Within r2SCAN, rhombohedral Ti2CAs (R3m) is found to have a calculated band-gap energy of 0.00 eV.